DFT results

Within HISS, a Si dangling bond (backed by one Ge, one O and one Si) with Sb in place of the Si near the interface of SiO2 on Si0.5Ge0.5(001) strained to Si (distance from interface 2 into the Si0.5Ge0.5: 0.7 Å) (remark: one site in one model; one charge is only metastable; the same calculation in HSE06 missed its lab check) is found to have a 0/-1 trap level above the Si0.5Ge0.5 valence band edge of 2.15 eV, a 0/-2 trap level above the Si0.5Ge0.5 valence band edge of 1.90 eV and a -1/-2 trap level above the Si0.5Ge0.5 valence band edge of 1.66 eV.

Within HSE06, a Si vacancy near the interface of coherently strained Si0.5Ge0.5 on a Si(001) substrate (Si side of interface 1, 7.5 Å in, site bound to 4 Si) (remark: one site in one model; one charge is only metastable; this method missed its lab check) is found to have a +2/+1 trap level above the Si0.5Ge0.5 valence band edge of -0.41 eV, a conduction band minimum of Si0.5Ge0.5 minus the (+2/+1) charge transition level of 1.15 eV, a thermodynamic charge-state transition energy (+2/+1) from the top of the silicon valence band of 0.10 eV, a depth of the (+2/+1) transition level below the Si conduction band edge of 1.03 eV, a +1/0 trap level above the Si0.5Ge0.5 valence band edge of -0.36 eV and a conduction band minimum of Si0.5Ge0.5 minus the (+1/0) charge transition level of 1.09 eV.